Simulation summary

## Li3Mn2Fe3O8 in Pc
DFT (r2SCAN) results
energy of formation: -1.93 eV/atom

## SrIrSn in P4/nmm, #129
DFT-PBE results
energy of formation: -0.46 eV/atom